Calculations on Ge–Ge bond scission by OH⁻ in water for the germanium model cluster GeH<sub>2</sub>(GeH<sub>3</sub>)–GeH<sub>3</sub> (direct mechanism with no adduct intermediate, 6 additional explicit waters, etchant concentration 1 mol/L) with ωB97M-V/C-PCM//B3LYP-D4 (remark: this method missed its lab check; ωB97M-V's barriers for Ge and SiGe are far above those from measured etch rates) yield a Gibbs free energy of activation ΔG‡ at 25 °C for the greatest climb from the reactants or any previously reached minimum of 109.5 kJ/mol and a per-bond log10 TST rate (rate in s⁻¹) for 1 M etchant at T = 25 °C of -6.4. Calculations on a parallel-plate capacitor of wurtzite-type Al<sub>0.67</sub>Sc<sub>0.33</sub>N(0001) with both Mo(110) plates grounded (8 cation planes thick, ordered alloy with zigzag chains of the rarer cation, bcc Mo strained to fit the film, abrupt single-domain model, with Pt in place of the metal of the electrode's first plane at its top interface, polarized toward the top interface) with PBEsol with a finer k-mesh on r2SCAN+rVV10 geometries (remark: the same calculation in HSE06 missed its lab check; an electrode reconstructed) yield a Φ<sub>n</sub> (P pointing away from the interface) of 0.81 eV, an electron injection barrier at the electrode to which the polarization points of 1.38 eV, a φ<sub>Bp</sub> at the interface where P points from the electrode into the film of 2.06 eV and a hole Schottky barrier height with polarization pointing toward the interface of 1.49 eV. With G0W0@ωB97X-D3(BJ)//ωB97X-D3(BJ), we obtain for gaseous La(NEtMe)2(OH) (name: bis(ethylmethylamido)(hydroxo)lanthanum) (remark: not checked against measurements) a binding energy of occupied level 19, counted from the highest, with levels of like energy grouped of 26.6 eV, a binding energy of occupied level 20, counted from the highest, with levels of like energy grouped of 26.9 eV and a binding energy of occupied level 21, counted from the highest, with levels of like energy grouped of 28.9 eV. With r2SCAN molecular dynamics, we obtain for the recoil ejection of AlCl2 from the surface of reconstructed a-Al2O3 surface with OH, where Cl has displaced OH at 5.4 per square nanometre (1.11 nm² cell, 0 K, initial velocity along the outward normal given to the whole AlCl2 unit, which is anchored by 2 Al-O bonds and whose Al sits 1.77 Å below the top atom) (remark: not checked against measurements; a learned potential made the glass) an outward E<sub>kin</sub> of AlCl<sub>2</sub> after escape (estimate for 23.68 eV recoil) of 8.84 eV, an outward E<sub>kin</sub> of AlCl<sub>2</sub> after escape (estimate for 25.02 eV recoil) of 11.45 eV and an outward E<sub>kin</sub> of AlCl<sub>2</sub> after escape (estimate for 27.92 eV recoil) of 15.72 eV. With r2SCAN, we obtain for a Ge vacancy near the interface of SiO2 on Si0.5Ge0.5(001) strained to Si (4.9 Å into the Si0.5Ge0.5 from interface 1, at a site bonded to 2 Ge + 2 Si, Fermi level at the VBM of Si0.5Ge0.5, against Ge) (remark: one site in one model; not checked against measurements) a formation energy of the +1 charge state of 3.84 eV, a formation energy of the 0 charge state of 3.33 eV and a formation energy of the -1 charge state of 3.20 eV. Calculations on loss of one H atom from adsorbed CHCHCH to the surface, forming CHCHC* and H*, on Al-terminated NiAl(100) with harmonic transition-state theory on optB88-vdW//rev-vdW-DF2 (remark: the same calculation in rev-vdW-DF2 missed its lab check on barriers) yield a decadic logarithm of the forward rate coefficient in s⁻¹ at 200 °C of -7.0, a decadic logarithm of the forward rate coefficient in s⁻¹ at 300 °C of -3.5, a decadic logarithm of the forward rate coefficient in s⁻¹ at 400 °C of -1.0 and a log10 of the reverse reaction rate per site in s⁻¹ at unit coverages and 300 °C of 3.9. With LAK on r2SCAN geometries, we obtain for an O atom (bonded to 3 In and 1 Zn; 2.68 Å from the defect) at an O vacancy with one H 2.3 Å away (charge -1; as H on metal; the missing O was bonded to 1 In and 2 Zn; the metals nearest to the vacant site are Zn at 1.5 Å, Zn at 1.6 Å, In at 1.8 Å, In at 3.0 Å and In at 3.7 Å) in a-In-Zn-O (cation ratio In:Zn = 5:1) (remark: such values missed their lab check; a learned potential made the glass; it may ionize in a larger cell; metals trap two of the electrons, and in HSE06 such forms are almost never as stable as charge +1) a ¹⁷O quadrupole coupling constant (C_Q) of -2.05 MHz. Calculations on Al on Hf's site next to N on O's site in HfZrO4 [Pc] (polar orthorhombic phase, Hf and Zr in alternate (001) planes, charge -1, spin 1/2, on the O site with 2 Hf and 1 Zr at a mean 2.11 Å, about C1 symmetry, nucleus: Al with 5 O at 1.91 to 2.06 Å and 1 N at 1.97 Å, part of the defect, 1.97 Å from the atom with the most spin) with PBEsol on HSE06 geometries (remark: this charge is never the stable one) yield a quadrupole coupling constant C<sub>Q</sub>(²⁷Al) of -5.78 MHz and a local spin population from Voronoi analysis of -0.003 electrons. Calculations on a loss peak (mostly the O-H stretch of OH bonded to Si) in the infrared difference spectrum (after less before, reacting groups only, field normal to the surface, 20 cm-1 line width) of the step O-H* + SiMe3(NC4H8) → O-SiMe2(NC4H8)* + CH4 on OH-terminated amorphous SiO<sub>2</sub> (4.1 OH nm⁻²) (A<sub>cell</sub> = 1.5 nm²) with r2SCAN+rVV10 (remark: such values missed their lab check in r2SCAN+rVV10; one small patch, and a learned potential made the glass; the product may have lower forms) yield a vibrational frequency in the harmonic approximation of 3850 cm-1. With ωB97M-V//ωB97X-D3(BJ), we obtain for the gas-phase dissociative electron attachment e⁻ + In(OH)(Me-amd)2 → In(OH)(Me-amd)⁻ + Me-amd (Me-amd: N,N'-dimethylacetamidinato) (remark: not checked against measurements) a thermochemical threshold E<sub>th</sub>(0 K) of 1.53 eV. With HSE06, we obtain for the P_Si–H complex near the Si(001)/Si<sub>4</sub>O<sub>5</sub>N<sub>2</sub> interface (in the silicon, 3.5 Å away from interface 1) (remark: one site in one model; its depth differs with its charge; this method missed its lab check) an E(+2/0) − E<sub>V</sub>, with E<sub>V</sub> of Si of 0.34 eV. With PBEsol ΔSCF on r2SCAN+rVV10 geometries, we obtain for an O atom (in C5H7O2; bonded to C, and to Hf of the surface; one of 2 alike) of reacted acetylacetone (enol) (split into C5H7O2 (on Hf) and H (on O)) on pristine surface of amorphous HfO<sub>2</sub> (θ = 0.84 nm⁻²) (remark: its lab check passed, but had no case like this; one small patch, and a learned potential made the glass; other products may be lower) an O 1s core ionization energy (relative to the vacuum level of the surface with no adsorbate, calibrated using one experimental peak) of 537.65 eV and an O 1s chemical shift referenced to the substrate's own O 1s line of 1.87 eV. With r2SCAN, we obtain for a Si dangling bond (backed by three Si, a centre of the Pb family) near the interface of HfO<sub>2</sub>/SiO<sub>2</sub> on a Si(110) substrate (0.6 Å deep in Si, interface 4, bottom Si(110)/SiO<sub>2</sub> interface) (remark: one site in one model; shallow levels aren't counted) a stable charge state at the Si VBM of 0.00 e and a stable defect charge at the n-type limit of the Si gap (E<sub>F</sub> = E<sub>CBM</sub>) of -1 e. With r2SCAN, we obtain for Cu substitution for Ta at the (11-21) TB in WC-type TaN (solute coverage of one atom per 0.66 nm²) (remark: not checked against measurements) a segregation energy at the most stable site, relative to a substitutional site in bulk TaN (negative = favorable segregation) of -1.50 eV. Calculations on an ordered substitutional alloy with S occupying 1/16 of the Ru sites in elemental ruthenium [P6<sub>3</sub>/mmc] (neutral Ru15S cell of symmetry Pm, in tension along [0001], other stresses relaxed) with RPBE (remark: the cell distorts with no load, and only one orientation of that was followed) yield a σ<sub>true</sub> (tension, ε = 1%) of 3.90 GPa, a σ<sub>true</sub> (tension, ε = 2.5%) of 9.51 GPa, a σ<sub>true</sub> (tension, ε = 5%) of 17.8 GPa, a σ<sub>true</sub> (tension, ε = 7.5%) of 24.0 GPa, a σ<sub>true</sub> (tension, ε = 8.8%) of 25.9 GPa and a σ<sub>true</sub> (tension, ε = 10%) of 26.5 GPa. With r2SCAN, we obtain for an O atom (bonded to 1 In and 2 Ga; 3.68 Å from the defect) at an O vacancy (charge +2; the missing O was bonded to 2 In and 1 Ga; nearest metals In at 2.3 Å, Ga at 2.7 Å, In at 2.8 Å, Ga at 3.1 Å and Ga at 3.3 Å) in amorphous indium gallium zinc oxide with an atomic ratio of In:Ga:Zn = 1:4:1 (remark: not checked against measurements; a learned potential made the glass; without the cell's charged background, about 0.2 eV higher per unit of positive charge; with the core hole its sign may differ) an initial-state O 1s core-level shift (CLS) from the mean O binding energy in the defect-free film of -0.49 eV and an O 1s binding energy shift without final-state effects, relative to the same atom in the absence of the defect of -0.14 eV. With LAK on r2SCAN geometries, we obtain for a Ga atom (neighbours O at 1.82, 1.84, 1.87 and 1.93 Å; nearest metal Ga at 3.03 Å; 3.8 Å from the defect) at an O vacancy holding one H (charge 0; as H on metal; the missing O was bonded to 3 Ga; nearest metals Ga at 1.8 Å, Ga at 1.9 Å, Ga at 2.5 Å, Ga at 3.0 Å and Zn at 3.0 Å) in a-Ga-Zn-O (cation ratio Ga:Zn = 5:1) (remark: not checked against measurements; a learned potential made the glass; the isotropic part lacks core polarization; this form is never the stable one in HSE06) an isotropic hyperfine coupling a<sub>iso</sub> of gallium-69 of -37.8 MHz, a ⁶⁹Ga principal HFCC (smallest in magnitude) of -34.6 MHz, a ⁶⁹Ga HFC tensor principal value of intermediate magnitude of -38.7 MHz and a principal ⁶⁹Ga hyperfine coupling constant of largest magnitude of -40.1 MHz. Calculations on an added Rh atom in a-Hf<sub>2</sub>Si<sub>2</sub>O<sub>5</sub>N<sub>2</sub> (Fermi level in the centre of the gap) with r2SCAN (remark: not checked against measurements; a learned potential made the glass) yield a minimum-energy charge state q of 0.00 e. With transition-state theory on ωB97M-V//r2SCAN+rVV10, we obtain for the reaction O-H* + Ti(C5Me5)(OMe)3 → O-Ti(OMe)3* + C5Me5H (first ligand exchange) on hydroxylated anatase TiO<sub>2</sub>(001), OH_t density = 4.7 nm⁻² (t = terminal) (lateral cell area of 1.28 nm²) (remark: r2SCAN+rVV10 missed its lab check on barriers; a barrierless path may exist; a lower path may exist) a log10 of the surface reaction rate constant in s⁻¹, starting from the adsorbed state, at 100 °C of -8.2, a log10 of the surface reaction rate constant in s⁻¹, starting from the adsorbed state, at 200 °C of -3.7, a log10 of the surface reaction rate constant in s⁻¹, starting from the adsorbed state, at 300 °C of -0.7 and a log10 of the surface reaction rate constant in s⁻¹, starting from the adsorbed state, at 400 °C of 1.3. Calculations on C on As's site next to Si on B's site in cubic BAs [F-43m] (charge 0, atom: As with 3 B at 2.05 to 2.08 Å and 1 Si at 2.33 Å, 2.3 Å from the defect) with r2SCAN ΔSCF (remark: such values missed their lab check; one k-point can split like atoms by about 0.3 eV) yield an As 3d core-level shift (CLS) referenced to the ideal bulk crystal of 0.13 eV, an initial-state contribution to the As 3d core-level shift relative to the perfect crystal of 0.16 eV and a ΔE<sub>B</sub>(As 3d) due to final-state effects (vs. the pristine host) of -0.03 eV. With r2SCAN, we obtain for one impact of a neutral 50 eV Ar atom on (2×1)-O phase on Mo(110), with half a monolayer of O in threefold hollow sites (incident at 30° from the normal, on a line that passes 0.18 Å from Mo at the top and 1.82 Å from O 1.1 Å above the top, slab at 0 K, at the moment of the greatest force on the projectile) (remark: not checked against measurements; one trajectory, not a mean) a system potential energy measured from that of the unperturbed target and the free projectile of 36.22 eV. Calculations on a free-standing (-111) film of 6 cation layers cut from monoclinic (P21/c) ZrO2 (bare, doped with 2 Sm for Zr and 1 O vacancy per 44 Å² cell, dopants in the outermost cation layer) with r2SCAN on r2SCAN+rVV10 geometries (remark: the same calculation in r2SCAN+rVV10 missed its lab check) yield a Sm dopant segregation energy from the center of the film (negative favors segregation) of -1.134 eV per Sm. Calculations on the second intermediate in the aqueous oxidation of the Ge-Si bond of Ge(SiH3)(OH)2-SiH3 (a cluster model of SiGe) by HO2⁻ (2 further explicit waters, etchant at 1 mol/L, multistep oxidation; at this point: with the bond broken and nothing in its place) with B3LYP-D4/C-PCM yield a Ge–Si distance to the leaving group of 4.273 Å. Calculations on LiRh3 [Imm2] ((001) top surface, current along [100], single crystal with fully diffuse surfaces) with r2SCAN + a Boltzmann size-effect model (remark: not checked against measurements; its bulk resistivity comes from a calculation that missed its lab check) yield a ρ(295 K) of a square wire, w = h = 5 nm of 11.9 μΩ cm, a ρ(295 K) of a square wire, w = h = 10 nm of 9.75 μΩ cm and a ρ(295 K) of a square wire, w = h = 20 nm of 8.60 μΩ cm. With RPBE//rev-vdW-DF2, we obtain for the reaction Ru(tmm)(CO)3* → Ru(tmm)(CO)2* + CO* on Al-terminated RuAl(100) precovered with 14.9 Al per nm² (1.61 nm² cell, tmm: trimethylenemethane) (remark: the saddle has no imaginary mode on a rigid slab; the surface itself rearranges; the layer is metastable; it binds differently on the clean surface; the top lies below the separated reactants or products) a change in apparent activation energy relative to the clean surface, both measured from the gas phase of -0.10 eV. Calculations on the band of the antisymmetric Si-Cl stretch of Cl bonded to Si (2 modes per cell) at the reacting site after the step SiHCl3(g) → SiCl3* + H* (at the two atoms of one dimer (bare Si and bare Ge)) on silicon (001) (clean, 2x1 reconstruction) (A<sub>cell</sub> = 2.4 nm²) with r2SCAN+rVV10 (remark: the product may have lower forms) yield an intensity-weighted average harmonic wavenumber of 568 cm-1 and a harmonic frequency with H replaced by D of 568 cm-1. Calculations on the third intermediate in the aqueous cleavage of the Si-P bond of SiF3-PH2 (a cluster model of phosphorus-doped silicon) by HF2⁻ (3 further explicit waters, etchant at 1 mol/L, associative path; at this point: adduct) with B3LYP-D4/C-PCM yield a Si–P distance to the leaving group of 2.564 Å. Calculations on the magnesium–titanium complex (Mg<sub>Al</sub>–Ti<sub>Al</sub>) in wurtzite aluminium nitride [P6<sub>3</sub>mc] (most stable geometry for each charge state) with HSE06 (remark: not checked against measurements) yield a relaxation volume of the defect with charge 0 of 7.1 Å3, a formation energy sensitivity to equibiaxial tensile strain in the (001) plane for the defect with charge 0, ∂E<sub>form</sub>/∂ε of -193 meV/% and a formation energy change per unit tensile strain under [100] uniaxial stress, defect charge 0 of -68 meV/%. With DD-RSH-CAM, we obtain for interstitial W in GaAlSb2 [P-4m2] (an ordered alloy) (remark: a lower state may be missing; spin-orbit coupling matters here, and is left out; less sure for a partly filled d or f shell; a charge may not be stable; this method missed its lab check) a charge-state transition level (2+/+) referenced to the VBM of 0.14 eV and a charge-state transition level (2+/+) under the CBM of 1.02 eV. With PBEsol (partly with r2SCAN force constants) + T-matrix and Boltzmann transport, we obtain for gold in an interstitial position (Au<sub>i</sub>) in ZB indium monophosphide (q = +1, without phonon-carrier scattering) (remark: the same calculation in r2SCAN missed its lab check on dopants that give free carriers; the defect's scattering is probably a little low; rough, as it's largely extrapolated to long waves; rough, as an atom is too loosely held to be harmonic) a phonon heat conductivity for 1 × 10²¹ defects per cubic centimeter at 300 K of 4.99 W/m·K. Calculations on Hf-site In near the a-HfO<sub>2</sub>/a-In<sub>2</sub>O<sub>3</sub> interface (layer: amorphous HfO<sub>2</sub>, distance from interface 1: 1.3 Å, bonded atoms: 6 O) with r2SCAN (remark: one site in one model; involves a charge at which the stack's own anions bond to each other; not converged with the cell's size; the same calculation in HSE06 missed its lab check) yield a (+1/-1) charge transition level above the VBM of amorphous In<sub>2</sub>O<sub>3</sub> of 0.71 eV. Calculations on the aluminum–hydrogen complex (Al<sub>Si</sub>–H<sub>i</sub>) in β-trisilicon tetranitride (overall spin moment 0 μB when the defect charge is 0, 1 μB when it is -1, metastable arrangement when it is 0) with r2SCAN (remark: one charge is never the lowest (negative U)) yield a ΔQ (0/-1) of 1.90 amu^½ Å and a maximum atomic displacement between charge states 0 and -1 of 1.09 Å.